{"compound": "clean (111) facet of Cu", "system": "HfCl4 adsorbed on a full inhibitor layer of 1,3-diisopropylimidazol-2-ylidene (bound by IiPr → IiPr*; 1.3 per nm²), 1.48 nm² cell", "method": "r2SCAN+rVV10", "remark": "not checked against measurements; it binds more strongly between the inhibitors", "molecular adsorption energy (negative if bound) [eV]": -0.55}
{"compound": "clean (0001) facet of Ru", "system": "tricarbonyl(trimethylenemethane)ruthenium adsorbed on a full inhibitor layer of (tert-butyl)(dimethylamino)dimethylsilane (bound by SiMe2(tBu)(NMe2) → SiC8H20N* + ½ H2; 1.9 per nm²), less one molecule per cell,, 1.57 nm² cell", "method": "optB88-vdW//r2SCAN+rVV10", "remark": "not checked against measurements", "molecular adsorption energy (negative if bound) [eV]": -2.54}
{"compound": "bare (100) face of TiC", "system": "bis(cyclopentadienyl)ruthenium adsorbed, 1.21 nm² cell", "method": "rev-vdW-DF2//r2SCAN+rVV10", "remark": "not checked against measurements", "molecular adsorption energy (negative if bound) [eV]": -0.58}
{"compound": "amorphous MoO₃ with 4.1 OH/nm² (model of the native oxide on Mo)", "system": "bis(ethylcyclopentadienyl)ruthenium adsorbed on a full inhibitor layer of bis(dimethylamino)dimethylsilane (bound by SiMe2(NMe2)2 + H* → SiC4H12N* + C2H7N; 2.0 per nm²), less one molecule per cell,, 1.46 nm² cell", "method": "optB88-vdW//r2SCAN+rVV10", "remark": "not checked against measurements; one patch of a glass that a learned potential made; the adsorbed precursor is ionized, so this holds only at about one per cell", "molecular adsorption energy (negative if bound) [eV]": -1.31}